AlGa₃As₂Sb₂ in C2, #5, Zn dopant on a Ga site (site 2 of 2), 1 of 12 replaced by HSE (remark: doubtful: it includes the strain energy of another functional's geometry) -> energy of substitution 0.8 eV
strontium bismuth antimonide (Sr₄Bi₂Sb) in I4̄2d, #122, Ga dopant on a Sb site, 1 of 4 replaced by GGA-PBEsol -> energy of substitution 1.4 eV
cubic perovskite SrFeO3 in Pm-3m, Nb substituting for Sr, 1 in 8 by r²SCAN (remark: doubtful) -> energy of substitution 0.8 eV
titanium nickel tin sulfide (TiNiSnS₃), Bi dopant on a Sn site in a sheet, 1 of 6 replaced by r2SCAN+rVV10 -> energy of substitution 0.1 eV
Nb2WAlC2 in P3m1, Cr substituting for W (3-fold site), 1 in 8 by r²SCAN (remark: doubtful: the cells may differ in a second way, such as a distortion that only some of them made, so their differences needn't come from the stated change) -> energy of substitution 0.1 eV
YNiP2 in I-4m2, Se substituting for P, 1 in 18 by DFT-LDA (remark: doubtful: it includes the strain energy of another functional's geometry) -> energy of substitution 0.2 eV
MnCN2 in R-3m, O substituting for N, 1 in 16 by HSE (remark: doubtful: it includes the strain energy of another functional's geometry) -> energy of substitution 0.8 eV
WSeTe in Pmmn, #59, As dopant on a Se site, 1 of 8 replaced by SevenNet-0 (machine-learned potential) (remark: doubtful: it includes the strain energy of another functional's geometry) -> energy of substitution 0.7 eV
plumboselite (Pb₃SeO₅), Te dopant on a Se site, 1 of 4 replaced by optB88-vdW (remark: doubtful: it includes the strain energy of another functional's geometry) -> energy of substitution -0.4 eV
platinum copper antimonide (Pt₆CuSb) in Fm3̄m, #225, Bi dopant on a Sb site, 1 of 4 replaced by GGA-PBEsol -> energy of substitution 1.0 eV
R-phase bismuth ferrite, Au dopant on a Bi site, 1 of 8 replaced by HSE (remark: doubtful: it includes the strain energy of another functional's geometry) -> energy of substitution 4.5 eV
Y2Cr2C3 in C2/m, N substituting for C (3-fold site), 1 in 12 by r2SCAN+rVV10 -> energy of substitution -1.6 eV
Ti₃Ag₂ intermetallic in I4/mmm, #139, Zn dopant on an Ag site, 1 of 18 replaced by PET-OMAD-S (machine-learned potential) -> energy of substitution -0.2 eV
In₂Li₂STe₃ in C2, #5, Bi dopant on a Te site (site 1 of 2), 1 of 12 replaced by GGA-PBEsol -> energy of substitution 1.6 eV
BaMgZn₂Al₂ intermetallic in P3̄m1, #164, Ga dopant on a Zn site, 1 of 8 replaced by BEEF-vdW -> energy of substitution -0.2 eV
Bi₄BaO₆Cl₂ in I4/mmm, #139, Br dopant on a Cl site, 1 of 4 replaced by PET-OMAD-S (machine-learned potential) (remark: doubtful: it includes the strain energy of another functional's geometry) -> energy of substitution 0.2 eV
strontium lutetium oxide (Sr₃Lu₄O₉) in R3, #146, Y dopant on a Lu site (site 3 of 4), 1 of 8 replaced by HSE -> energy of substitution -0.1 eV
ε-indium sulfide, Ir dopant on an In site, 1 of 12 replaced by PET-OMat-S (machine-learned potential) -> energy of substitution 0.7 eV
CaMgSn₆ intermetallic in P4/mmm, #123, Y dopant on a Ca site, 1 of 4 replaced by GGA-PBEsol -> energy of substitution -0.2 eV
CdZn4S2Se3 in Imm2, I substituting for S (next to 4 Zn), 1 in 6 by r²SCAN (remark: doubtful) -> energy of substitution 2.5 eV
BaCaHf2O6 in Imm2, N substituting for O (site 2 of 3), 1 in 18 by r2SCAN+rVV10 -> energy of substitution 5.5 eV
θ-TaN in P-6m2, Re substituting for Ta, 1 in 18 by MACE-MPA-0 (machine-learned potential) -> energy of substitution 2.5 eV
Ti₂Ni intermetallic in Fd3̄m, #227, Sn dopant on a Ni site, 1 of 8 replaced by GGA-PBEsol -> energy of substitution 0.4 eV
RuIr₂Co intermetallic in I4̄m2, #119, Ag dopant on an Ir site (site 1 of 2), 1 of 16 replaced by PET-OMat-S (machine-learned potential) -> energy of substitution 1.9 eV
Ta3CrC4 in P4/mmm, Fe substituting for Cr, 1 in 4 by SevenNet-l3i5 (machine-learned potential) -> energy of substitution 1.0 eV
tantalum iridium silicide (TaIrSi) in Pnma, #62, Ti dopant on a Ta site, 1 of 8 replaced by r²SCAN -> energy of substitution -0.6 eV
TaRb₂F₂Br₄ in C2/m, #12, Te dopant on a Br site (site 2 of 2), 1 of 16 replaced by r2SCAN+SOC (remark: doubtful: it includes the strain energy of another functional's geometry) -> energy of substitution 1.2 eV
Sn₃TiS₂Se₆ in P3m1, #156, Zr dopant on a Ti site, 1 of 4 replaced by HSE06+D3(BJ) (remark: doubtful: it includes the strain energy of another functional's geometry) -> energy of substitution -1.0 eV
titanium tantalum carbide (Ti₃TaC₂) in R3̄m, #166, Ge dopant on a C site (next to 6 Ti), 1 of 8 replaced by GGA-PBEsol -> energy of substitution 3.4 eV
titanium boride (Ti₂B₃) in C2/c, #15, Al dopant on a B site (site 3 of 3), 1 of 30 replaced by HSE (remark: doubtful: it includes the strain energy of another functional's geometry) -> energy of substitution 3.5 eV
HfIrCu₄ intermetallic in F4̄3m, #216, Pd dopant on an Ir site, 1 of 4 replaced by r²SCAN -> energy of substitution -0.3 eV
mercury zinc selenide (Hg₃Zn₂Se₅) in Cm, #8, Bi dopant on a Hg site (site 2 of 3), 1 of 9 replaced by r²SCAN (remark: doubtful) -> energy of substitution 1.0 eV